Calculated properties

Q: What does HISS give for YMg5(101) (P4/mmm) (thickness t = 13.3 Å)?
A: The near-Fermi-level density of states (DOS, window half-width ≈ 0.2 eV) is 0.551 states/eV per atom.